Calculated properties

cubic WO3, neutral oxygen vacancy, 32-atom cell, O-rich | GGA-PBE (remark: doubtful: it includes the strain energy of another functional's geometry) | formation energy E_f 3.44 eV
TiPBr, neutral Br vacancy in a sheet, 36-atom cell, from the pure elements | LDA (remark: doubtful: it includes the strain energy of another functional's geometry) | formation energy E_f 3.33 eV
WMo3Te8 (Pmm2), neutral tellurium vacancy (site 3 of 4), 24-atom cell, from the pure elements | PET-OMat-S (machine-learned potential) (remark: doubtful: it includes the strain energy of another functional's geometry) | formation energy E_f 2.69 eV
HfSSe (P-6m2), neutral S vacancy, 24-atom cell, from the pure elements | SCAN (remark: doubtful: it includes the strain energy of another functional's geometry) | formation energy E_f 1.65 eV
In3Al3N4P2 (P3m1), neutral In vacancy (site 2 of 3), 36-atom cell, from the pure elements | rSCAN (remark: doubtful: it includes the strain energy of another functional's geometry) | formation energy E_f -0.20 eV
TiPdSi2 (Pmn21), neutral Ti vacancy, 32-atom cell, from the pure elements | PET-OMAD-S (machine-learned potential) | formation energy E_f 1.92 eV
CdZnTe2 (P1), neutral tellurium vacancy (site 4 of 4), 32-atom cell, from the pure elements | GGA-PBE (remark: doubtful: it includes the strain energy of another functional's geometry) | formation energy E_f 2.35 eV
WMoS3Te (P3m1), neutral tungsten-on-molybdenum antisite (site 2 of 2), 48-atom cell, from the pure elements | LDA (remark: doubtful: it includes the strain energy of another functional's geometry) | formation energy E_f 0.16 eV
β-Si3N4 (P63/m), neutral nitrogen vacancy (site 1 of 2), 28-atom cell, Si-rich | vdW-DF-cx (remark: doubtful: it includes the strain energy of another functional's geometry) | formation energy E_f 3.68 eV
InGa4AlSb6 (P3m1), neutral antimony-on-gallium antisite (site 4 of 4), 36-atom cell, from the pure elements | MACE-MPA-0 (machine-learned potential) | formation energy E_f 1.01 eV
Ba2NaOsO6 (Fm-3m), neutral hydrogen interstitial, 30-atom cell, from the pure elements | GGA-PBE | formation energy E_f -0.36 eV
Cu2NI (I-4m2), neutral copper vacancy, 36-atom cell, from the pure elements | SevenNet-0 (machine-learned potential) | formation energy E_f 1.18 eV
B2 TiRu (Pm-3m), neutral Ti vacancy, 32-atom cell, Ti-rich | GGA-PBEsol | formation energy E_f 4.05 eV
ScInAl2O6 (R3), neutral indium vacancy, 40-atom cell, from the pure elements | PET-OMat-S (machine-learned potential) | formation energy E_f 7.51 eV
Ag6AlSn (Pmm2), neutral Sn vacancy, 32-atom cell, from the pure elements | r²SCAN (remark: doubtful: it includes the strain energy of another functional's geometry) | formation energy E_f 1.05 eV
H2Al2SO3, neutral O vacancy (site 3 of 3) in a sheet, 32-atom cell, from the pure elements | PBE+D3(BJ) (remark: doubtful: it includes the strain energy of another functional's geometry) | formation energy E_f 4.39 eV
Ta2Nb4AsP5 (Cm), neutral niobium-on-tantalum antisite (site 2 of 2), 36-atom cell, from the pure elements | GGA-PBE | formation energy E_f -0.17 eV
Hf2Zr3CN4 (Cm), neutral zirconium vacancy (site 1 of 3), 30-atom cell, from the pure elements | GGA-PBEsol | formation energy E_f 5.89 eV
WMoS2Se2 (P-6m2), neutral sulfur vacancy, 24-atom cell, from the pure elements | MACE-MPA-0+D3(BJ) (machine-learned potential) | formation energy E_f 3.58 eV
ZnSiO3 (Cm), neutral silicon vacancy (5-fold site), 30-atom cell, from the pure elements | GGA-PBEsol | formation energy E_f 10.61 eV
HfZrMo4 (F-43m), neutral zirconium vacancy, 24-atom cell, from the pure elements | revPBE (remark: doubtful: it includes the strain energy of another functional's geometry) | formation energy E_f 5.18 eV
Si9Ge3N16 (P1), neutral nitrogen vacancy (site 5 of 16), 28-atom cell, from the pure elements | GGA-PBE | formation energy E_f 4.17 eV
InGaAlAs3 (P3m1), neutral As-on-In antisite, 24-atom cell, from the pure elements | GGA-PBE | formation energy E_f 1.33 eV
Si4Ge3C (P-43m), neutral carbon vacancy, 64-atom cell, from the pure elements | PET-OMat-S (machine-learned potential) | formation energy E_f 1.52 eV